DFT results

According to DFT-r2SCAN, Ca2LaPtO6 (space group P21/c) has a dNN(Pt–O) of 1.98 angstrom, a dNN(La–O) of 2.31 angstrom and a dNN(Ca–O) of 2.34 angstrom.

According to DFT-r2SCAN, Au₄BiSn₃ (space group No. 65) has a dNN(Au–Sn) of 2.80 angstrom and a dNN(Au–Bi) of 2.94 angstrom.

At the DFT-r2SCAN level, CuRh₄Ti₃ (space group No. 166) shows a dNN(Ti–Rh) of 2.53 angstrom and a dNN(Rh–Cu) of 2.68 angstrom.

At the DFT-r2SCAN level, Cu₄Ni₂Zr₃ (space group No. 189) shows a smallest copper–copper separation d_min of 2.43 angstrom, a dNN(Ni–Cu) of 2.56 angstrom and a dNN(Zr–Ni) of 2.65 angstrom.

According to DFT-r2SCAN, C₃LaY (space group No. 199) has a smallest carbon–carbon separation d_min of 1.32 angstrom, a dNN(Y–C) of 2.60 angstrom and a dNN(La–C) of 2.64 angstrom.

At the DFT-r2SCAN level, BaRh₂Zn (space group No. 160) shows a smallest rhodium–rhodium separation d_min of 2.55 angstrom, a dNN(Rh–Zn) of 2.57 angstrom and a dNN(Ba–Rh) of 3.04 angstrom.

At the r2SCAN+rVV10 level, C₁₅H₁₂CoN₆O₃ (space group No. 2) shows a dNN(O–H) of 0.98 angstrom, a dNN(C–H) of 1.09 angstrom, a dNN(C–N) of 1.16 angstrom, a smallest carbon–carbon separation d_min of 1.38 angstrom, a dNN(Co–N) of 2.04 angstrom and a dNN(Co–O) of 2.06 angstrom.

At the DFT-r2SCAN level, SrCaSn (space group P4/nmm) shows a dNN(Ca–Sn) of 3.22 angstrom and a dNN(Sr–Sn) of 3.35 angstrom.